Computed values

1T-tin(IV) selenide, +1% isotropic strain within the (0001) plane by PBEsol+D3(BJ) (remark: without LO-TO splitting) -> highest optical phonon frequency at Γ 238 cm-1
B20 iron monosilicide by GW (G₀W₀@PBEsol) -> computed band gap Eg 0.26 eV; vs measured: band gap = 0.06 eV (cubic, approximate, below 100 K; gap closes at higher temperature)
W4SeTe7 [P3m1] by HSE06@PBE -> computed direct band gap 1.067 eV
Ge2Sn [P-3m1] by GGA-PBE -> crystallographic density Dx 5.208 g/cm3, mean nearest-neighbour distance 2.579 Å, cell parameter a 4.292 Å, c 10.55 Å, Sn-site bond length averaged over the 4 nearest neighbours 2.664 Å
Hf3N8Si3 [R3] by GGA-PBE -> hole conductivity effective mass (directional harmonic mean) 1.474 m₀
FeS [P4/nmm], +1.6% biaxial strain in the (001) plane, other dimensions held by r2SCAN+rVV10 -> N(E) within ~0.2 eV of EF 0.473 states/eV per atom, average band velocity magnitude at EF 3.358 10⁵ m/s
O4SiSn [C2] by MACE-MPA-0+D3(BJ) (machine-learned potential) -> Voigt–Reuss–Hill shear modulus 15.32 GPa, isotropic Young's modulus in the Voigt–Reuss–Hill (VRH) scheme 38.66 GPa, Voigt-Reuss-Hill Poisson ratio ν_VRH 0.262, vL (polycrystal) 3.814 km s⁻¹, polycrystalline transverse sound velocity 2.167 km s⁻¹, ΘD (elastic) 274.3 K
GeO4Si [C2221] by r²SCAN -> conduction-band effective mass 0.51 m₀
TiO2 (titania) [P6222], at a pressure of 6 GPa by r2SCANh -> computed direct band gap 5.153 eV; vs measured: TiO2 (anatase, I41/amd) at ambient pressure: smallest direct gap = 3.5 eV
rock-salt InN [Fm-3m] by GGA-PBEsol -> N(E) within ~0.2 eV of EF 0.021 states/eV per atom, Voigt–Reuss–Hill shear modulus 104.8 GPa, isotropic Young's modulus in the Voigt–Reuss–Hill (VRH) scheme 263.2 GPa, elastic stiffness constant C11 287.9 GPa, elastic stiffness constant C12 124.9 GPa, elastic stiffness constant C44 124.1 GPa
CaPbHf2O6 [Amm2] by DFT-LDA -> hole conductivity effective mass (directional harmonic mean) 0.646 m₀
PbS2Ta [P63/mmc], -2.4% isotropic strain within the (0001) plane by SCAN -> N(E) within ~0.2 eV of EF 0.346 states/eV per atom
CaCdSn2 [Amm2] by PET-MAD-S 1.6 (machine-learned potential) -> V/N 28.1 A^3/atom
ReS2TaTe2 [Imm2], -1.5% isotropic strain within the (010) plane by GGA-PBE -> N(E) within ~0.4 eV of EF 0.486 states/eV per atom
Te (tellurium) [C2/m] by PBE+rVV10L (remark: doubtful: the k-mesh, or the interpolation on it, may be too coarse) -> N(E) within ~0.2 eV of EF 0.403 states/eV per atom, average band velocity magnitude at EF 8.442 10⁵ m/s
Br2FNa [P4/mmm], at a pressure of 1 GPa by PET-MAD-S 1.6+D3(BJ) (machine-learned potential) -> V/N 22.4 A^3/atom